Simulation summary

compound & space group & case & theory & remark & net magnetization [μB per atom] \\
\hline
Co3Cu5 & P4/mmm, #123 & - & PBEsol+SOC & - & 0.60 \\
HfZrVS6 & Cm, #8 & ferromagnetic (010) planes stacked antiferromagnetically & LDA & - & 0.00 \\
C15 uranium dialuminide & - & - & PBEsol & - & 0.76 \\
TaFe6Cd & P4/mmm, #123 & constrained to the TaFe6Ga lattice & PBEsol & - & 1.49 \\
CoPdNi3 & Imm2 & +2.4% uniaxial strain along [001] & PBEsol & - & 0.80 \\
Rh2CoAl2 & I4/mmm, #139 & - & PBEsol & - & 0.44 \\
CuSiO3 & Pmma & -1.6% biaxial strain in the (001) plane & LDA & not the ground state & 0.20 \\
Sc2Mn4SiGeC2 & Amm2 & +2.25% shear strain between [100] and [001] & PBEsol & - & 0.44 \\
MnWN2 & P6_3/mmc, #194 & - & LDA & - & 0.55 \\
Cs2MgMnAg2S4 & C222, #21 & - & HSE06 & - & 0.50 \\
Co7Ni5 & Pmm2, #25 & - & HISS & doubtful: the cell isn't fully relaxed & 1.55 \\
AuNi2VS4 & P-42m, #111 & constrained to the AgNi2VS4 lattice & PBEsol & - & 0.17 \\